Calculated properties

We ran vdW-DF2 on BCl3(ads) on clean Ni(111) (1.20 intact molecules per nm²) (remark: at best metastable, as a reacted form is lower in r2SCAN+rVV10) and found that its shortest bond length between an B atom of the adsorbate and an Ni atom of the surface is 2.06 Å. We ran rev-vdW-DF2 on BC* on Al/Ni-terminated NiAl(110) and found that its closest B(ads)–Ni(surf) contact is 1.99 Å, its closest B(ads)–Al(surf) contact is 2.19 Å, its closest C(ads)–Ni(surf) contact is 1.94 Å, its closest C(ads)–Al(surf) contact is 2.01 Å and its B–C bond distance in the adsorbate is 1.46 Å.